Calculated properties

SevenNet-0 (machine-learned potential) run on Ba₂Pd₆BAs (R-3m), phosphorus dopant on a boron site, 1 in 4 finished: substitution energy = -1.39 eV
PBEsol run on FrRb₂Ag₃As₂ (R-3m), silicon dopant on an arsenic site, 1 in 8 finished: substitution energy = 1.98 eV
MS0 run on CaAlSi (I4₁md), antimony dopant on a silicon site, 1 in 10 (remark: doubtful: it includes the strain energy of another functional's geometry) finished: substitution energy = -0.11 eV
PET-MAD-S 1.6 (machine-learned potential) run on Pb₄SnS₃Se₂ (Cm), bismuth dopant on a selenium site (next to 6 Pb), 1 in 6 finished: substitution energy = 2.11 eV
HSE06 run on InGaAl2P4 (Amm2), Ti substituting for In, 1 in 4 (remark: doubtful: it includes the strain energy of another functional's geometry) finished: substitution energy = -0.38 eV
LDA run on NpAl4 (C2/c), Zn substituting for Al (12-fold site), 1 in 24 (remark: not the ground state; doubtful: it includes the strain energy of another functional's geometry) finished: substitution energy = 0.48 eV
r²SCAN run on Cu₂ZnGeTe₄ (I-42m), tin dopant on a copper site, 1 in 8 (remark: doubtful) finished: substitution energy = 1.68 eV
TM run on SrScAg₂ (P4/mmm), gold dopant on a silver site, 1 in 16 (remark: doubtful: it includes the strain energy of another functional's geometry) finished: substitution energy = -1.00 eV